DFT results

Calculations on the point defect Ba_i[0] in Ba2Pd6SiP [R-3m, No. 166] (pure-element reservoirs, 30-atom supercell) with HSE06 (remark: doubtful: it includes the strain energy of another functional's geometry) yield an energy of formation of 3.10 eV.
Calculations on the point defect Va_Cr[0] in MgMnCr4Se8 [F-43m, No. 216] (pure-element reservoirs, 28-atom supercell) with MS1 (remark: doubtful: it includes the strain energy of another functional's geometry) yield an energy of formation of 4.07 eV.
Calculations on a neutral Cu vacancy in Mg2IrCuO6 [R3] (40-atom cell, from the pure elements) with r²SCAN (remark: doubtful) yield an energy of formation of 3.09 eV.
Calculations on a neutral Mg vacancy (next to 12 Mg) in Mg14CuAl [P-6m2] (48-atom cell, from the pure elements) with AM05 (remark: doubtful: it includes the strain energy of another functional's geometry) yield an energy of formation of 0.87 eV.
With PBEsol, we obtain for the point defect Va_Al[0] (9-fold site) in RhAl5 [I4/mcm, No. 140] (48-atom host supercell, Al-rich regime) an energy of formation of 1.54 eV.
With r²SCAN, we obtain for the point defect Ir_Zr[0] in Zr2IrPt3Si4 [P-4m2, No. 115] (pure-element reservoirs, 40-atom supercell) an energy of formation of 4.40 eV.
Calculations on the point defect Se_i[0] in YZrPSe [R3m, No. 160] (pure-element reservoirs, 28-atom supercell) with PET-OMat-S (machine-learned potential) yield an energy of formation of 2.49 eV.
Calculations on the point defect Va_Ga[0] in CaPd4Ga2Al [R-3m, No. 166] (pure-element reservoirs, 32-atom supercell) with SevenNet-0 (machine-learned potential) yield an energy of formation of 1.73 eV.
With HSE06, we obtain for the point defect Ir_Cu[0] in Sc2IrCu [P4/mmm, No. 123] (pure-element reservoirs, 32-atom supercell) (remark: doubtful: it includes the strain energy of another functional's geometry) an energy of formation of -1.98 eV.
With optB88-vdW, we obtain for a neutral Zn-on-La antisite in La2AgZn4Ge3 [P-4m2] (30-atom cell, from the pure elements) (remark: doubtful: it includes the strain energy of another functional's geometry) an energy of formation of 3.50 eV.
Calculations on a neutral Mo-on-Ga antisite in MoMnGaC [P63mc] (32-atom cell, from the pure elements) with r2SCAN+rVV10 yield an energy of formation of 1.89 eV.
Calculations on a neutral Se-on-Pb antisite (site 5 of 5) in Pb4Se3Te [C2/m] (32-atom cell, from the pure elements) with PBEsol yield an energy of formation of 1.64 eV.